First-principles data

orthorhombic Ca3Ir2Zn3 (space group Cmcm) was studied in PBEsol, where its volume equals 20.5 Å³ per atom.

Within PBEsol, monoclinic LaTe4Tl5 (space group C2/m) is found to have a volume of 35.6 Å³ per atom.

Within Stillinger-Weber (force field), hexagonal Cd3SSe2 (space group P63mc) is found to have a volume of 26.7 Å³ per atom.

MnAl6 (space group Cmcm) was studied in r²SCAN, where its volume equals 14.9 Å³ per atom.